Calculated properties

Compound; Symmetry; System; Functional; Atomic volume [Å^3/atom]
Hf2TiCN2; P3m1; -0.5% biaxial strain in the (11-20) plane; SevenNet-l3i5 (machine-learned potential); 11.3